First-principles data

Compound; Space group; Theory; ΔHf [eV atom⁻¹]
TcSi; P-6m2; r²SCAN; -0.50